First-principles data

* Cs₃SrSn₂Br₉ in P3̄m1, trigonal: r2SCAN+rVV10 energy above hull 34 meV/atom, cohesive energy 3.27 eV/atom, density 4.02 g/cm³, formation energy with spin-orbit coupling -1.632 eV/atom
* Ca₂Ga₅Al₃ in P4̄m2, tetragonal: DFT (r2SCAN) mean interband ε2 from 800 to 2500 nm 21
* Ti₄C₂AsSe in P6̄m2, hexagonal: DFT (r2SCAN) plasma frequency 3.32 eV, rms Fermi velocity 3.72 ×10⁵ m/s, resistivity times mean free path 17.3 ×10⁻¹⁶ Ω m², lowest plasma frequency 2.83 eV, highest plasma frequency 3.54 eV, resistivity times mean free path along best axis 14.8 ×10⁻¹⁶ Ω m²
* Mg₄Ir₂SnGe in P6̄m2, hexagonal: DFT (r2SCAN) shear modulus 54.8 GPa, Young's modulus 140 GPa, Poisson ratio 0.28, density 7.64 g/cm³, hydrostatic bulk modulus 102 GPa, universal anisotropy index 0.29